compound & method & remark & result \\
\hline
orthorhombic K$_2$SO$_4$(010)/cubic BaZrO$_3$(110) heterointerface & r2SCAN+rVV10 with HSE06 band edges & - & valence band offset E$_v$(film) − E$_v$(substrate) -1.22 eV; conduction band offset E$_c$(film) − E$_c$(substrate) 1.68 eV \\
Cu3Au(111) on In2O3(11−20) (corundum structure) & r2SCAN+rVV10 & - & separation between the metal and substrate slabs 1.56 Å \\
KTa0.75Nb0.25O3/SrHfO3 on SrHfO3(001) & a dielectric-dependent hybrid with spin–orbit coupling & - & valence band offset E$_v$(first layer) − E$_v$(second layer) 0.594 eV; calculated bandgap of the first layer 3.248 eV; calculated bandgap of the second layer 6.437 eV \\
two-layer SrB$_2$Se$_6$ slab & r2SCAN+rVV10 & - & interfacial normal stiffness 123.3 GPa/nm; interfacial shear stiffness 14.3 GPa/nm; vertical distance between the layers' facing surface atoms 2.162 Å \\
hexagonal WN(0001)/cubic FeNi$_3$(111) junction & r2SCAN+rVV10 & - & work of separation W$_{sep}$ 5.67 J/m²; shortest distance across the interface 2.38 Å; work function difference (film minus the substrate) 0.11 eV \\
cubic Ni(110)/tetragonal CuGaTe$_2$(110) junction & r2SCAN+rVV10 & - & shortest distance across the interface 2.33 Å; interfacial dipole -0.10 eV \\
N-terminated diamond(001)–Ti$_2$In$_5$ interface & r²SCAN & - & interface energy 2.35 J/m² \\
interface between crystalline TaZr and a-ZrO$_2$, with 2 O/nm² at the interface & r²SCAN & a learned potential made the glass & work function Φ of the detached electrode 3.547 eV; W$_{sep}$ (unrelaxed) 3.956 J/m² \\
Sn(100) contact to 1L InSe & r2SCAN+rVV10 with HSE06 band edges & this method failed a lab check: a barrier's change between two contacts, against spectra & Φ$_{Bn}$ 0.244 eV; Φ$_{Bp}$ 2.168 eV \\
cubic Mo$_3$Ga(100)/tetragonal BaHCl(001) junction & r2SCAN+rVV10 & this method failed a lab check: work of separation & work of separation W$_{sep}$ 0.64 J/m² \\
LaAl0.25Lu0.75O3/Ba0.5Sr0.5HfO3 on Ba0.5Sr0.5HfO3(001) & a dielectric-dependent hybrid with spin–orbit coupling & - & valence band offset E$_v$(first layer) − E$_v$(second layer) 0.833 eV; calculated bandgap of the first layer 6.322 eV; calculated bandgap of the second layer 6.000 eV \\
cubic K$_2$O(111)/orthorhombic SnS(100) heterointerface & r2SCAN+rVV10 with HSE06 band edges & - & valence band offset E$_v$(film) − E$_v$(substrate) 0.58 eV; conduction band offset E$_c$(film) − E$_c$(substrate) 2.57 eV \\